Formula	Symmetry	Theory	Remark	ΔH_mix relative to BaSrZr2O6 (I-42m) and BaSrTi2O6 (I-42m) [meV/atom]
TiZrSrBaO6	I-4	MACE-MPA-0+D3(BJ) (machine-learned potential)	doubtful: the cell and its end members may not have kept one structure	8.995